HSE06 gives an AgCu₄(110) slab (space group P4/nmm, #129) (7.6 Å thick film) a calculated band gap of 0.00 eV.

r2SCAN+D3(BJ) gives a 2D sheet of NaCN₄H₃O (space group Pmma, #51) (layer number N = 1) (remark: doubtful) a hole mass (harmonic mean over directions) of 1.865 m_e.

r2SCAN gives a Ca₃Ga₂Pt₄(110) slab (space group C2/m, #12) (7.8 Å thick film) a work function of 3.35 eV.

LDA predicts that the (100) surface of Zr2AlSi2 (space group Immm) (5.8 Å film) (remark: doubtful: it includes the strain energy of another functional's geometry) has a surface energy of 2.14 J/m².